DFT results

formula; symmetry; system; method; remark; result; measured
Hf3TaNi2; Fmm2; -; r2SCAN; -; "unit-cell parameter a 5.095 Å; b lattice parameter 9.023 Å; unit-cell parameter c 8.877 Å"; -
Zr2SnS6; P-3m1; tellurium incorporated on the sulfur sublattice (site 3 of 3), substituted fraction x = 1/24; HSE06+D3; -; "unit-cell parameter a 3.668 Å; unit-cell parameter c 18.35 Å; average bond length at the dopant site (3 nearest neighbors) 2.886 Å; volume change per atom 2.097 %"; -
elpasolite Rb2NaInF6; -; magnesium incorporated on the sodium sublattice, substituted fraction x = 1/4; r2SCAN; -; "unit-cell parameter a 8.623 Å; average bond length at the dopant site (6 nearest neighbors) 2.062 Å; volume change per atom -1.214 %"; -
Mg3Y3Cu2Ga; P31m; -; r2SCAN; -; "unit-cell parameter a 7.510 Å; unit-cell parameter c 4.032 Å"; -
Ti10Sn7; P-31m; hafnium incorporated on the titanium sublattice (14-fold site), substituted fraction x = 1/20; r2SCAN; -; "unit-cell parameter a 8.214 Å; unit-cell parameter c 5.601 Å; average bond length at the dopant site (14 nearest neighbors) 3.082 Å; volume change per atom 0.805 %"; -
CaP2N4; Cc; -; r2SCAN; -; "unit-cell parameter a 6.896 Å; b lattice parameter 11.50 Å; unit-cell parameter c 5.325 Å"; -
Cs2MnCl6; Fm-3m; -; HSE06; -; "unit-cell parameter a 10.45 Å; mass per unit volume 3.106 g/cm³; mean nearest-neighbour (NN) spacing 2.599 Å; minimum distance between any two atoms 2.282 Å"; a = 10.17 Å (K2PtCl6 type, X-ray powder diffraction)
cubic K2LiAlH6; -; barium incorporated on the potassium sublattice, substituted fraction x = 1/8; r2SCAN; doubtful; "unit-cell parameter a 7.853 Å; average bond length at the dopant site (12 nearest neighbors) 2.726 Å; volume change per atom 3.524 %"; -
MgNi2Al; P4/mmm; -; r2SCAN; -; "unit-cell parameter a 2.873 Å; unit-cell parameter c 6.169 Å; mass per unit volume 5.498 g/cm³; mean nearest-neighbour (NN) spacing 2.504 Å; minimum distance between any two atoms 2.453 Å"; -
LuScCu2O2Se2; P4mm; hafnium incorporated on the lutetium sublattice, substituted fraction x = 1/4; r2SCAN; -; "unit-cell parameter a 3.729 Å; unit-cell parameter c 8.728 Å; average bond length at the dopant site (4 nearest neighbors) 2.057 Å; volume change per atom -0.689 %"; -
Ba3CoTa2O9; P-3m1; Zr substituting for Ta, 1 in 4; r2SCAN; -; "unit-cell parameter a 5.780 Å; unit-cell parameter c 7.115 Å; average bond length at the dopant site (6 nearest neighbors) 2.098 Å; volume change per atom 0.327 %"; -
Ba3W2O9; R-3m; -; r2SCAN; -; "unit-cell parameter a 5.742 Å; unit-cell parameter c 20.90 Å"; -
YF3; P-3c1; -; r2SCAN; -; "unit-cell parameter a 6.765 Å; unit-cell parameter c 6.951 Å"; -
LiRuO3; R-3c; -; r2SCAN; -; "unit-cell parameter a 5.063 Å; unit-cell parameter c 12.99 Å"; -
Ta2Mo2S5Se3; P3m1; niobium incorporated on the tantalum sublattice (next to 3 S and 3 Se), substituted fraction x = 1/6; r2SCAN+D3(BJ); -; "unit-cell parameter a 3.295 Å; unit-cell parameter c 25.04 Å; average bond length at the dopant site (6 nearest neighbors) 2.516 Å; volume change per atom -0.017 %"; -
Ga4Al4PAs7; R3; -; r2SCAN; -; "unit-cell parameter a 9.799 Å; unit-cell parameter c 12.01 Å"; -
tetragonal zircon BiVO4; -; erbium incorporated on the bismuth sublattice, substituted fraction x = 1/6; PBEsol; -; "unit-cell parameter a 7.269 Å; unit-cell parameter c 6.372 Å; average bond length at the dopant site (8 nearest neighbors) 2.372 Å; volume change per atom -1.463 %"; -
Li2BaSrSb2; P-3m1; -; r2SCAN; -; "unit-cell parameter a 4.867 Å; unit-cell parameter c 8.788 Å"; -
Mn3Sn; P63/mmc; yttrium incorporated on the tin sublattice, substituted fraction x = 1/6; PBEsol; -; "unit-cell parameter a 5.431 Å; unit-cell parameter c 4.250 Å; average bond length at the dopant site (12 nearest neighbors) 2.810 Å; volume change per atom 2.484 %"; -
cubic BaSnO3; Pm-3m; scandium incorporated on the barium sublattice, dopant: Sc, 25%; r2SCAN; -; "unit-cell parameter a 4.121 Å; volume change per atom -0.768 %"; -
Cd3Hg2Se4Te; P1; -; r2SCAN; -; "unit-cell parameter a 4.417 Å; b lattice parameter 6.212 Å; unit-cell parameter c 11.67 Å"; -
Ti2RuAl3; P63/mmc; -; r2SCAN; -; "unit-cell parameter a 5.109 Å; unit-cell parameter c 8.180 Å; mass per unit volume 4.989 g/cm³; mean nearest-neighbour (NN) spacing 2.650 Å; minimum distance between any two atoms 2.527 Å"; -
BaSi2; P4332; indium incorporated on the silicon sublattice, substituted fraction x = 1/16; r2SCAN; -; "unit-cell parameter a 6.796 Å; average bond length at the dopant site (3 nearest neighbors) 2.652 Å; volume change per atom 2.480 %"; -
Rb2CdPb; Cmcm; indium incorporated on the lead sublattice, substituted fraction x = 1/8; r2SCAN; -; "unit-cell parameter a 11.43 Å; b lattice parameter 8.903 Å; unit-cell parameter c 6.782 Å; average bond length at the dopant site (2 nearest neighbors) 2.825 Å; volume change per atom 0.120 %"; -